Q: What does DFT (PBE) give for InGa3Sb4 (Pm) (-3% uniaxial strain along [001])?
A: The first-shell Sb bond distance (max.) is 2.847 Å and the average Poisson strain is 0.761 %.

Task: estimate the DFT (PBEsol) result for Pt$_{2}$GaSb (Pmn2$_{1}$, #31) (+1.2% biaxial strain in the (001) plane).
Answer: first-shell Sb bond distance (max.) 2.839 Å and lattice strain perpendicular to the (001) planes -1.514 %

Q: What does DFT (PBEsol) give for Zn3PSb (Pmm2) (+1.2% biaxial strain in the (001) plane)?
A: The first-shell Sb bond distance (max.) is 2.722 Å and the lattice strain perpendicular to the (001) planes is -1.147 %.

Q: What does DFT (PBEsol) give for ordered In$_{0.2}$Ga$_{0.4}$Al$_{0.4}$Sb (Imm2, #44) (+2% biaxial strain in the (100) plane)?
A: The first-shell Sb bond distance (max.) is 2.822 Å and the lattice strain perpendicular to the (100) planes is -1.147 %.

Task: estimate the DFT (PBEsol) result for ordered AlAs$_{0.5}$Sb$_{0.5}$ (Cm, #8) (-1.6% biaxial strain in the (100) plane).
Answer: first-shell Sb bond distance (max.) 2.677 Å and lattice strain perpendicular to the (100) planes 0.908 %

Task: estimate the DFT (PBEsol) result for In$_{4}$Ga$_{2}$As$_{3}$Sb$_{3}$ (Amm2, #38) (at 3 GPa).
Answer: first-shell Sb bond distance (max.) 3.011 Å and volumetric change -5.373 %

Q: What does DFT (PBEsol) give for Sr$_{4}$RhSbO$_{8}$ (C2/m, #12) (+0.75% uniaxial strain along [010])?
A: The first-shell Sb bond distance (max.) is 2.016 Å and the average Poisson strain is -0.150 %.

Q: What does PBE+D3(BJ) give for BiSb$_{3}$SeTe$_{5}$ (Cm, #8) (-1.2% biaxial strain in the (100) plane)?
A: The first-shell Sb bond distance (max.) is 3.198 Å and the lattice strain perpendicular to the (100) planes is 1.334 %.

Task: estimate the DFT (PBE) result for CdSb (cadmium antimonide) (Pbca, #61) (+0.5% biaxial strain in the (001) plane).
Answer: first-shell Sb bond distance (max.) 3.189 Å and lattice strain perpendicular to the (001) planes -0.392 %

Task: estimate the DFT (PBEsol) result for Ge$_{2}$BiSb$_{3}$Te$_{8}$ (Cm, #8) (+1.5% uniaxial strain along [010]).
Answer: first-shell Sb bond distance (max.) 3.250 Å and average Poisson strain -0.471 %

Q: What does r2SCAN meta-GGA give for Ge2Sb2Se2Te3 (Cm) (+1% uniaxial strain along [100])?
A: The first-shell Sb bond distance (max.) is 3.333 Å and the average Poisson strain is -0.078 %.

Q: What does DFT (PBEsol) give for Al3As2Sb (Imm2) (+0.8% uniaxial strain along [100])?
A: The first-shell Sb bond distance (max.) is 2.658 Å and the average Poisson strain is -0.209 %.

Q: What does r2SCAN meta-GGA give for InAl$_{2}$Sb$_{3}$ (P1, #1) (+4.5% uniaxial strain along [001])?
A: The first-shell Sb bond distance (max.) is 2.870 Å and the average Poisson strain is -1.077 %.

Task: estimate the DFT (PBE) result for Ni$_{8}$As$_{6}$BiSb (Fmm2, #42) (-1.5% uniaxial strain along [001]).
Answer: first-shell Sb bond distance (max.) 2.553 Å and average Poisson strain 0.553 %

Q: What does DFT (PBEsol) give for clinocervantite (antimony tetroxide) (-3% uniaxial strain along [100])?
A: The first-shell Sb bond distance (max.) is 2.207 Å and the average Poisson strain is 0.622 %.

Q: What does DFT (PBE) give for AgCu$_{5}$Sb$_{2}$ (Amm2, #38) (-1% biaxial strain in the (001) plane)?
A: The first-shell Sb bond distance (max.) is 3.320 Å and the lattice strain perpendicular to the (001) planes is 1.696 %.